Calculated properties

chalcopyrite zinc silicon phosphide, Pt at the Zn position, Pt doping level: 25%
functional: OFR2
remark: doubtful
net spin moment of the cell: 0.001 μB

alpha-strontium metatantalate, As at the O position (site 2 of 4), 1/24 substitution
functional: DFT (r2SCAN)
net spin moment of the cell: 1 μB
largest spin moment on one atom: 0.401 μB

wurtzite ZnTe in P63mc, Fe substituting for Zn, 5.56% Fe
functional: DFT-PBEsol
net spin moment of the cell: 4 μB
largest spin moment on one atom: 3.147 μB

Mg8O2AsS5 in Cc, middle pair
functional: HLE17
net spin moment of the cell: 1.995 μB
largest spin moment on one atom: 0.405 μB

GaAl3B2P6 in C2, Si substituting for P (next to 2 Al and 2 B), 1 in 18
functional: DFT-PBEsol
remark: doubtful: the moment doesn't fit the electron count, so bands are partly filled on this k-mesh
net spin moment of the cell: 0.852 μB
largest spin moment on one atom: 0.114 μB

YSc5N6 in P4/mmm, no. 123, neutral Sc vacancy (site 2 of 3), 48-atom supercell
functional: r2SCAN+D3(BJ)-ATM
remark: doubtful: the moment doesn't fit the electron count, so bands are partly filled on this k-mesh
net spin moment of the cell: 1.341 μB
largest spin moment on one atom: 0.229 μB

Li2PtH6 in Fm-3m, In substituting for Pt, 1 in 8
functional: DFT-PBEsol
net spin moment of the cell: 1 μB
largest spin moment on one atom: 0.105 μB

Rb3FeO3 in C2/m, Sn substituting for Fe, 1 in 6
functional: DFT (r2SCAN)
net spin moment of the cell: 4 μB
largest spin moment on one atom: 3.683 μB

chalcopyrite silver aluminum sulfide, Er at the Ag position, 1/8 substitution
functional: DFT-PBEsol
remark: doubtful
net spin moment of the cell: 1.932 μB
largest spin moment on one atom: 2.092 μB

niobium pentoxide in P-1, no. 2, Ru at the Nb position, 1/8 substitution
functional: DFT-PBEsol
remark: doubtful: it relaxed to a cell whose proportions differ from the given one's by over 8%
net spin moment of the cell: 1 μB
largest spin moment on one atom: 0.413 μB

LaScO3 in P-6m2, neutral La vacancy, 45-atom cell
functional: DFT-PBEsol
remark: doubtful: the moment doesn't fit the electron count, so bands are partly filled on this k-mesh
net spin moment of the cell: 2.749 μB
largest spin moment on one atom: 0.119 μB

rock-salt barium oxide in Fm-3m, no. 225, Hf at the Ba position, 1/16 substitution
functional: AM05
remark: doubtful
net spin moment of the cell: 0.442 μB
largest spin moment on one atom: 0.009 μB